| formula | symmetry | case | theory | remark | surface formation energy [J/m2] |
|---|---|---|---|---|---|
| Mg-Ag compound MgAg3 | I4/mmm, No. 139 | (100)-oriented surface, 4.1 Å thick layer | PET-OMAD-S (machine-learned potential) | - | 1.12 |
| Hf-Ti-Fe compound HfTi2Fe | P4/mmm, No. 123 | (110)-oriented surface, 8.4 Å thick layer | PET-OMat-S (machine-learned potential) | - | 1.57 |
| aluminum gallium arsenide Al2GaAs3 | I-4m2, No. 119 | (100)-oriented surface, 8.0 Å thick layer | TPSS | doubtful: it includes the strain energy of another functional's geometry | 0.68 |
| Pt-Cu-Al compound PtCu2Al2 | C2/m, No. 12 | (001)-oriented surface, 17.8 Å thick layer | DFT-r2SCAN | - | 1.64 |